DFT results

Compound  Space group  System  Functional  Remark  Conduction band minimum below the vacuum level [eV]
Pb5STe4  C2/m  (010) surface, 4.5 Å film  r2SCAN meta-GGA  -  3.37
CdCoOS  -  (100)-cut slab, ca. 11 Å thick, in the ordered crystal's own setting, outermost Cd sites occupied by Zn  HSE06 hybrid DFT  doubtful  5.09
RbO4I  I41/a  (001) surface, 9.7 Å film  HSE06 hybrid DFT  -  4.16
Ge₂Lu₂O₇  No. 12  (110)-oriented surface, 10.7 Å thin film  vdW-DF2  -  3.55
BeCl₃Rb  No. 36  (010)-oriented surface, 20.6 Å thin film  HSE06 hybrid DFT  -  1.29
HgPo  No. 152  (101̄0)-oriented surface, 5.3 Å thin film  rev-vdW-DF2  -  4.15
Ca2SnSe4  Pbam  (010) surface, 17.5 Å film  PBEsol+D3  -  4.68
HgK₂Te₂  No. 12  (110)-oriented surface, 14.6 Å thin film  DFT (PBEsol)  -  1.87
MnO₆Sr₂Te  No. 87  (100)-oriented surface, 5.6 Å thin film  r2SCAN meta-GGA  not the ground state  4.00
As₂Ga₃In₂N₃  No. 8  (010)-oriented surface, 3.6 Å thin film  DFT (PBEsol)  -  3.59
BaSb₂Zn₂  No. 164  (101̄1)-oriented surface, 10.5 Å thin film  HSE12s  doubtful: this k-mesh is coarse for a metal  3.15
rhombohedral CrCl3  R-3  sheet, 1 layer  DFT-LDA  -  5.11
AsGa₂In₂P₃  -  (112̄0)-cut slab, ca. 10 Å thick, in the ordered crystal's own setting, outermost As sites occupied by Sb  DFT (PBEsol)  -  3.86
HfS₆VZr  -  two-dimensional structure  HSE06 hybrid DFT  -  5.66
AsBi₃S₃  No. 11  (010)-oriented surface, 10.3 Å thin film  DFT-LDA  -  4.67
LaO₄Ta  No. 88  (001)-oriented surface, 11.5 Å thin film  HSE06 hybrid DFT  -  2.06
AuClTe₂  No. 8  (010)-oriented surface, 4.0 Å thin film  DFT (PBEsol)  -  5.39
GeHfO₄  No. 65  (010)-oriented surface, 13.3 Å thin film  HSE06@PBE  -  5.44
Cs2LiSb  Cmcm  (010) surface, 17.5 Å film  HISS  -  1.70
Ge₄Sn₃  No. 12  (100)-oriented surface, 14.1-Å-thick slab passivated with hydrogen  HSE06 hybrid DFT  -  4.07
Mo₃RbSe₃  No. 176  (0001)-oriented surface, 8.9 Å thin film  r2SCAN+D3(BJ)-ATM  -  4.15
AuClRb₂  No. 166  (101̄0)-oriented surface, 6.8 Å thin film  DFT (PBEsol)  -  3.10
In2PAs  Pmn21  (010) surface, 17.0 Å film  rev-vdW-DF2  -  4.44
Na2ZrSe3  C2/m  (010) surface, 17.9 Å film  DFT (PBEsol)  -  4.66
AlAsGaN  No. 17  (110)-oriented surface, 10.7 Å thin film  r2SCAN meta-GGA  -  4.59
MgH2OCl2  Pnma  (100) surface, 4.4 Å film  BLYP  -  1.70
CuLuO₂  No. 166  (112̄0)-oriented surface, 3.4 Å thin film  DFT (PBEsol)  -  2.73
GeHgSe  No. 156  (112̄0)-oriented surface, 7.9 Å thin film  r2SCAN meta-GGA  -  3.92
Cl₂IK₃  No. 164  (112̄0)-oriented surface, 6.9 Å thin film  r2SCAN meta-GGA  -  1.22
CdS₂Se₃Zn₄  No. 160  (112̄0)-oriented surface, 7.9 Å thin film  HISS  -  3.49
BaMgAsF  P4/nmm  (100) surface, 8.7 Å film  r2SCAN+SOC  -  2.15
Rb2ReI6  Fm-3m  (111) surface, 13.0 Å film  TASK  not the ground state  3.64